Cr2RuSb6 in P21/c was studied in r²SCAN+rVV10, where its largest atomic moment equals 2.79 μB, its magnetisation equals 0.00 T, its size of the spin polarisation at Fermi level equals 0.00 % and its lead of parallel spins over the best other order equals -133 meV per magnetic atom.

Within r2SCAN meta-GGA, Th2FeRuC2H2 in Pmmm is found to have a largest atomic moment of 2.34 μB, a magnetisation of 0.00 T, a size of the spin polarisation at Fermi level of 0.00 % and a lead of parallel spins over the best other order of -352 meV per magnetic atom.

Sc₃ZrN in Cm, monoclinic was studied in r2SCAN meta-GGA (remark: the magnetic order is undecided), where its largest atomic moment equals 0.48 μB, its magnetisation equals 0.12 T, its size of the spin polarisation at Fermi level equals 16 % and its lead of parallel spins over the best other order equals 0.0 meV per magnetic atom.

Fe₄Co₃Al in P4/mbm, tetragonal was studied in r2SCAN meta-GGA, where its largest atomic moment equals 2.94 μB, its magnetisation equals 1.91 T, its size of the spin polarisation at Fermi level equals 28 % and its lead of parallel spins over the best other order equals 185 meV per magnetic atom.

Within r2SCAN meta-GGA, Ag₄RuO₅ in P-1, triclinic is found to have a largest atomic moment of 1.31 μB, a magnetisation of 0.00 T and a lead of parallel spins over the best other order of -57 meV per magnetic atom.

MgCo₂O₃ in Cmcm, orthorhombic was studied in r²SCAN+U, where its largest atomic moment equals 2.58 μB, its magnetisation equals 0.00 T and its lead of parallel spins over the best other order equals -66 meV per magnetic atom.

FeNiAl₂ in P4/mmm, tetragonal was studied in r2SCAN meta-GGA, where its largest atomic moment equals 1.75 μB, its magnetisation equals 0.00 T, its size of the spin polarisation at Fermi level equals 0.00 % and its lead of parallel spins over the best other order equals -75 meV per magnetic atom.

Within r2SCAN meta-GGA, Al₂RuO₆ in Pbcn, orthorhombic (remark: the magnetic order is undecided) is found to have a largest atomic moment of 1.03 μB, a magnetisation of 0.00 T, a size of the spin polarisation at Fermi level of 0.00 % and a lead of parallel spins over the best other order of -3 meV per magnetic atom.

SrNdCo₃ in Cmc2₁, orthorhombic was studied in r2SCAN meta-GGA (remark: 4f moments left out), where its largest atomic moment equals 1.66 μB, its magnetisation equals 0.00 T, its size of the spin polarisation at Fermi level equals 0.00 % and its lead of parallel spins over the best other order equals -40.2 meV per magnetic atom.

Within r²SCAN+U+rVV10, Cs2MoOCl5 in Cmcm is found to have a largest atomic moment of 0.42 μB, a magnetisation of 0.00 T and a lead of parallel spins over the best other order of -1 meV per magnetic atom.

Within r²SCAN+U, Li₂FeF₄ in I4/mmm, tetragonal (remark: the magnetic order is undecided) is found to have a largest atomic moment of 3.40 μB and a magnetisation of 0.00 T.

AgCo₂O₄ in Cm, monoclinic was studied in r²SCAN+U, where its largest atomic moment equals 1.09 μB, its magnetisation equals 0.00 T and its lead of parallel spins over the best other order equals -11.9 meV per magnetic atom.

Ba₂LaAg₂ in P4/mmm, tetragonal was studied in r2SCAN meta-GGA (remark: the magnetic order is undecided), where its largest atomic moment equals 0.03 μB, its magnetisation equals 0.02 T and its size of the spin polarisation at Fermi level equals 14 %.

FeVSiO₅ in C2/c, monoclinic was studied in r²SCAN+U, where its largest atomic moment equals 3.99 μB, its magnetisation equals 0.39 T and its lead of parallel spins over the best other order equals -134 meV per magnetic atom.

Sn₂WO₄ in P2₁/c, monoclinic was studied in r²SCAN+rVV10 (remark: the magnetic order is undecided), where its largest atomic moment equals 0.74 μB, its magnetisation equals 0.00 T, its size of the spin polarisation at Fermi level equals 0.00 % and its lead of parallel spins over the best other order equals -3 meV per magnetic atom.

MnCo₃GaAl in P3m1, trigonal was studied in r2SCAN meta-GGA, where its largest atomic moment equals 3.28 μB, its magnetisation equals 0.00 T, its size of the spin polarisation at Fermi level equals 0.00 % and its lead of parallel spins over the best other order equals -19 meV per magnetic atom.